RPBE//r2SCAN+rVV10 predicts that the reaction iPrOH → OiPr* + H* (by O-H scission; iPrOH = isopropanol) on pristine Cu(111) (0.88 nm² cell) (remark: not checked against measurements) has a reaction energy from the separated reactants to the adsorbed products of 0.62 eV. HSE predicts that an Al_Ge center in rutile germanium(IV) oxide (P4₂/mnm, No. 136) (charge 0, spin 1/2, about Cs symmetry, nucleus: O with 3 Ge at 1.87 to 1.93 Å, 2.65 Å from the atom with the most spin, mean of 2 alike) has a ¹⁷O A_iso of -1.47 MHz, an electron–nuclear dipolar coupling constant T for ¹⁷O (A∥ = A_iso + 2T) of -3.92 MHz, a ¹⁷O NQCC of 7.58 MHz, an electric field gradient asymmetry parameter of 0.06, a ∫(ρ↑ − ρ↓) dV over the atom's Voronoi cell of 0.018 electrons and a p-projected spin magnetization within the atom's PAW sphere of 0.017 electrons. PBE0-D3(BJ)/SMD//B3LYP-D4 predicts that Ge-O bond breaking by acid hydrolysis (H₃O⁺, aqueous) in the Ge(OH)F₂-OGe(OH)₃ cluster model of GeO₂ (3 further explicit waters, etchant at 1 mol/L, associative path) (remark: this method missed its lab check; probably too high, as the hydronium must stay beside the bond) has a G(TS4) − G(separated reactants) for Ge–O cleavage with H transfer at 25 °C of 51.1 kJ mol⁻¹ and a ΔGPC relative to isolated reactants (T = 25 °C) of 26.8 kJ mol⁻¹. r²SCAN gives the 24 Ga atoms in amorphous InGaZnO4 of low density (5.53 g/cm³) (defect-free, quenched sample 6) (remark: not checked against measurements; a learned potential made the glass) a mean initial-state ΔEB(Ga 1s) for the 21 sites with Ga–O coordination number 4 (zero at the mean of all Ga sites) of 0.01 eV and a mean initial-state ΔEB(Ga 1s) for the 3 sites with Ga–O coordination number 5 (zero at the mean of all Ga sites) of -0.08 eV.